Calculated properties

RhNiAl2 in P4/mmm was studied in SevenNet-l3i5 (machine-learned potential), where its shear modulus (Hill average) equals 44.45 GPa, its Young's modulus (Hill average) equals 123.1 GPa, its elastic constant C11 equals 227.4 GPa, its elastic constant C12 equals 171.0 GPa, its elastic constant C13 equals 157.4 GPa and its elastic constant C33 equals 189.2 GPa.
Within DFT (LDA), Co<sub>2</sub>GaBiO<sub>6</sub> in R3 (remark: not the ground state; doubtful: it includes the strain energy of another functional's geometry) is found to have a formation energy of -1.5 eV/atom.
ordered Mg<sub>0.25</sub>Cd<sub>0.75</sub>S<sub>0.5</sub>Te<sub>0.5</sub> in Pm was studied in DFT-r2SCAN, where its density equals 4.798 g/cm³, its mean distance to the nearest neighbour equals 2.583 Å, its lattice constant a equals 7.114 Å, its lattice constant b equals 4.366 Å, its lattice constant c equals 7.587 Å and its β of the conventional cell equals 90.19 °.
Within DFT-r2SCAN, WTi5C4Si2 in P3m1 is found to have a resistivity from phonons at 300 K (in the basal plane) of 23.11 μΩ cm, a resistivity from phonons at 300 K (along c) of 39.78 μΩ cm, an electron-phonon coupling constant λ of 0.365 and an electrons' mean free path at 300 K of 7.575 nm.
Lu<sub>3</sub>As<sub>2</sub>Bi in P-3m1 was studied in MACE-MPA-0 (machine-learned potential), where its volume equals 25 Å³/atom.
VWRhPt in Pmmm (+1.5% shear deformation between [100] and [001]) was studied in PET-OMat-S (machine-learned potential), where its energy relative to the unstrained cell equals 1.622 meV/atom and its shear stress equals 2.391 GPa.
AgGaTe<sub>2</sub> in P-4m2 was studied in DFT-r2SCAN (remark: doubtful: the gap is so narrow that the bands may be crossed or inverted), where its theoretical smallest direct gap equals 0.049 eV. In the lab, AgGaTe2 (chalcopyrite, I-42d) shows a band gap of 1.32 eV (direct).
Within WC, Ge3P4 in P31c is found to have a theoretical band gap of 0.6 eV.
Within DFT-r2SCAN, Li<sub>2</sub>ZnSiS<sub>4</sub> in I-42m is found to have a volume of 19 Å³/atom.
Within DFT-PBEsol, K<sub>4</sub>AuHCl<sub>2</sub> in P2/m is found to have a bulk modulus of 15 GPa.
Within DFT-r2SCAN, Zr2N2Se in P-3m1 is found to have a formation energy of -1.9 eV/atom.
ordered In<sub>0.5</sub>Al<sub>0.5</sub>P<sub>0.5</sub>As<sub>0.5</sub> in R3m was studied in PBEsol on HSE06 bands+SOC (remark: doubtful), where its hole mobility at 300 K (normal to the strained plane) equals 95.45 cm²/(V s).
Within DFT-PBEsol, TiPdTe<sub>4</sub> in P-3m1 is found to have a formation energy of -0.5 eV/atom.
SeO2 in P212121 was studied in rVV10, where its formation energy equals -0.8 eV/atom. As measured, SeO2 (P42/mbc) has a formation enthalpy of -56.33 kcal/mol (298 K).
NaTlSe2 in R-3m was studied in PET-OMat-S (machine-learned potential), where its volume equals 26 Å³/atom.
Within TASK, half-Heusler HfPtGe in F-43m is found to have a theoretical smallest direct gap of 1.921 eV.
La<sub>7</sub>Al in Fm-3m was studied in SevenNet-0 (machine-learned potential) (remark: without LO-TO splitting), where its highest zone-center phonon frequency equals 102 cm-1.
Within DFT-PBEsol, Sb2ScAlO6 in R3m (+2.25% shear strain between [1-100] and [0001]) is found to have an energy relative to the unstrained cell of 0.490 meV/atom and a shear stress of 0.550 GPa.
Within SOGGA11, CdPdNiIn in F-43m (lattice parameters set to MgPdNiIn values) is found to have a net magnetic moment of 0.0 μB/atom.
LaIBr<sub>2</sub> in Cmc2<sub>1</sub> was studied in CHGNet 0.3.0+D3(BJ) (machine-learned potential) (remark: doubtful: it relaxed to a cell whose proportions differ from the given one's by over 8%; without LO-TO splitting), where its highest zone-center phonon frequency equals 118 cm-1.
AuCd2AlSe4 in I-42m was studied in r²SCAN+D3(BJ), where its theoretical band gap equals 0.7 eV.
ordered In<sub>0.2</sub>Ga<sub>0.8</sub>As in I-4 (lattice parameters set to InGa<sub>4</sub>P<sub>5</sub> values) was studied in optB88-vdW, where its theoretical smallest direct gap equals 0.935 eV. In experiments on In0.2Ga0.8As (alloy, F-43m), the band gap is 1.13 eV (film, 300 K, direct; epitaxial single crystal on (100) GaAs, n = 1e17-1e18 cm-3, electroreflectance).
HgCd3O4 in Pmmm (+3% uniaxial strain along [010], other dimensions held) was studied in DFT-r2SCAN, where its energy relative to the unstrained cell equals 6.389 meV/atom and its uniaxial stress, positive in tension equals 4.967 GPa.
Within DFT (LDA), AgCuGa in Cc (remark: doubtful: it includes the strain energy of another functional's geometry) is found to have a formation energy of 0.0 eV/atom.